First-principles data

## Cu5Zn8 (space group I-43m), neutral Cu-on-Zn antisite (11-fold site), 26-atom cell
PBE results
mean outward relaxation of the nearest neighbours around the defect: -0.026 Å
largest host-atom relaxation distance: 0.077 Å

## Nb3AlC2 (space group P63/mmc), neutral Nb vacancy (3-fold site), 48-atom cell
r²SCAN results
mean outward relaxation of the nearest neighbours around the defect: 0.002 Å
largest host-atom relaxation distance: 0.101 Å

## KIn₂Ga₂ (space group I4/mmm), point defect Ga_In⁰, cell size N_atoms = 25
r²SCAN results
mean outward relaxation of the nearest neighbours around the defect: -0.118 Å
largest host-atom relaxation distance: 0.120 Å

## ordered Hf₀.₅Zr₀.₅NI (space group R3m), point defect Va_N⁰ (next to 1 Hf and 3 Zr), cell size N_atoms = 24
PBE+D3(BJ) results
mean outward relaxation of the nearest neighbours around the defect: 0.038 Å
largest host-atom relaxation distance: 0.080 Å

## WTaTe₄ (space group P-6m2), point defect Va_W⁰, cell size N_atoms = 24
rev-vdW-DF2 results
mean outward relaxation of the nearest neighbours around the defect: -0.065 Å
largest host-atom relaxation distance: 0.154 Å

## SnSi₃CGe₃ (space group R3m), point defect Va_Ge⁰, cell size N_atoms = 32
PBE results
mean outward relaxation of the nearest neighbours around the defect: -0.379 Å
largest host-atom relaxation distance: 0.948 Å

## ordered Al₀.₅Ga₀.₅As (space group Cm), point defect Ga_As⁰ (site 2 of 4), cell size N_atoms = 32
LDA results
mean outward relaxation of the nearest neighbours around the defect: 0.021 Å
largest host-atom relaxation distance: 0.072 Å

## ordered W₀.₅Mo₀.₅SSe (space group P3m1), point defect Va_Mo⁰, cell size N_atoms = 24
PBE+D3(BJ) results
mean outward relaxation of the nearest neighbours around the defect: -0.042 Å
largest host-atom relaxation distance: 0.098 Å

## HfSnO₄ (space group F-43m), point defect Va_O⁰, cell size N_atoms = 24
PBE results
mean outward relaxation of the nearest neighbours around the defect: -0.270 Å
largest host-atom relaxation distance: 0.404 Å

## Ge3Si7 (space group P1), neutral Ge vacancy (site 3 of 3), 30-atom cell
PBEsol results
mean outward relaxation of the nearest neighbours around the defect: -0.395 Å
largest host-atom relaxation distance: 0.502 Å

## wolframite-type ZnWO₄, point defect Va_W⁰, cell size N_atoms = 24
PBEsol results
mean outward relaxation of the nearest neighbours around the defect: 0.188 Å
largest host-atom relaxation distance: 0.385 Å

## Na₃ZrF₈ (space group Cmcm), point defect Zr_Na⁰ (site 2 of 2), cell size N_atoms = 24
PBE results
mean outward relaxation of the nearest neighbours around the defect: -0.280 Å
largest host-atom relaxation distance: 0.982 Å